Computed values

- YRu4Sn6 (space group I-42m), (001) surface, 4.9 Å film: r²SCAN+SOC (remark: doubtful: it includes the strain energy of another functional's geometry) specific surface energy 1.5 J m-2
- Ge2Si3 (space group C2/c): hybrid DFT (HSE06) atomic volume 21 Å³/atom
- Ru2O5(0 0 1) (space group C2/m), 9.7 Å slab: r²SCAN+SOC electronic density of states near the Fermi level (within about 0.2 eV) 0.616 states/eV per atom
- RuRh4Pt4(1 0 0) (space group I4/mmm), 16.3 Å slab: r²SCAN+SOC (remark: doubtful: it includes the strain energy of another functional's geometry) specific surface energy 2.4 J m-2
- ZrCuSn (space group P63mc), neutral Zr vacancy, 36-atom cell, from the pure elements: r²SCAN+SOC ΔE_f 1.4 eV
- In3NPAs (space group Cm): hybrid DFT (HSE06) calculated ε(lowest unoccupied) − ε(highest occupied) 0.083 eV
- Y2Cu2O5(0 1 0) (space group C2/m), 7.8 Å slab: HISS (remark: doubtful: this k-mesh is coarse for a metal) valence band maximum below the vacuum level 5.0 eV
- Ta2WMoCo8 (space group P3m1), Nb on the Ta site (next to 12 Co, 3 Ta and 1 W), 1 of 6 replaced: BEEF-vdW (remark: doubtful: it includes the strain energy of another functional's geometry) substitution energy E_sub 0.2 eV
- Ta2CrPd9 (space group P4/mmm), neutral B in an interstitial position, 24-atom supercell: DFT (r2SCAN) (remark: doubtful: the result may have an error that comes from the set-up or the analysis) maximum site-projected spin moment 3.389 μB
- Nb2CuZn3 (space group P63/mmc), neutral Nb vacancy, 36-atom cell: optB88-vdW electronic density of states near the Fermi level (within about 0.4 eV) 0.716 states/eV per atom
- ScZrTiAl (space group P4/nmm): DFT (r2SCAN) electronic density of states near the Fermi level (within about 0.2 eV) 0.864 states/eV per atom
- MgCd2Zn3Te6 (space group Pmm2), neutral Cd on the Te site (site 3 of 6), 24-atom supercell, referenced to the pure elements: DFT (r2SCAN) ΔE_f 3.5 eV
- Hf3TiS7Se (space group Cm), neutral S monovacancy (site 6 of 7), 36-atom supercell, referenced to the pure elements: SevenNet-l3i5 (machine-learned potential) (remark: doubtful: it includes the strain energy of another functional's geometry) ΔE_f 2.4 eV
- Cd4HgSeTe4 (space group Imm2): DFT-PBEsol θ_D from elastic constants 157.3 K
- TiNi4P2(0 0 1) (space group P4_2/mnm), 8.8 Å slab: DFT (LDA) electronic density of states near the Fermi level (within about 0.2 eV) 0.871 states/eV per atom
- CdZn2S3 (space group Imm2), neutral Zn monovacancy, 30-atom supercell: DFT (r2SCAN) (remark: doubtful: the moment doesn't fit the electron count, so bands are partly filled on this k-mesh) net magnetic moment of the simulation cell (spin only) 1.203 μB, maximum site-projected spin moment 0.214 μB
- YCuSi (space group P-6m2), neutral Si monovacancy, 36-atom supercell: DFT (r2SCAN) electronic density of states near the Fermi level (within about 0.4 eV) 0.536 states/eV per atom
- Sr2AgGa (space group P2_1/m), neutral Ga monovacancy, 32-atom supercell: DFT-PBEsol electronic density of states near the Fermi level (within about 0.4 eV) 0.745 states/eV per atom
- SrCaSe2S2 (space group Pnc2): hybrid DFT (HSE06) atomic volume 24 Å³/atom
- Ca2PtAu (space group Amm2), Cu substituting for Pt, 1 in 6: DFT (r2SCAN) substitution energy E_sub 1.5 eV
- Ca6Sn2O(10-10) (space group P-3m1), 11.9 Å slab: DFT-PBEsol specific surface energy 0.8 J m-2
- GaGe2Sb (space group I-42d): r²SCAN+SOC (remark: doubtful: it includes the strain energy of another functional's geometry) ΔE_f 0.0 eV/atom
- Y5Sc3 (space group P4mm), neutral Y self-interstitial, 32-atom supercell: r²SCAN+rVV10+SOC electronic density of states near the Fermi level (within about 0.4 eV) 1.556 states/eV per atom
- CaZrV2O8 (space group I-4m2), (100) surface, 3.5 Å film: SG4 electron affinity 4.0 eV
- Sn2PO4Cl (space group Ama2), As on the O site (site 3 of 3), 1 of 24 replaced: hybrid DFT (HSE06) calculated widest DOS gap near the Fermi level E_F 1.652 eV, calculated ε(lowest unoccupied) − ε(highest occupied) 1.232 eV, net magnetic moment of the simulation cell (spin only) 1 μB, maximum site-projected spin moment 0.317 μB
- calcium pyroselenite (space group C2/c): DFT (r2SCAN) calculated smallest valence-to-conduction band gap at the same k-point 4.036 eV
- Li3TaO4 (space group C2/m), (010) surface, 6.1 Å film: mBEEF (remark: doubtful: it includes the strain energy of another functional's geometry) specific surface energy 1.0 J m-2
- Cs4MgAsP (space group R3m): hybrid DFT (HSE06) bulk modulus 12 GPa
- Ga3Al5N7P (space group P3m1), Sc on the Al site (site 1 of 5), 1 of 15 replaced: SevenNet-0 (machine-learned potential) substitution energy E_sub -0.3 eV
- tetragonal zirconium(IV) oxide, Ga on the Zr site, 1 of 8 replaced: DFT-PBEsol unit cell dimension a 3.595 Å, lattice parameter c 5.084 Å, average distance from the impurity site to the 4 nearest atoms 1.886 Å, relative change in volume per atom -1.239 %
- CdHg4SeS3Te (space group C222): DFT-PBEsol atomic volume 28 Å³/atom
- PdTl2F6 (space group Fm-3m), (110) surface, 12.1 Å film: HSE03 (remark: doubtful: it includes the strain energy of another functional's geometry) specific surface energy 0.1 J m-2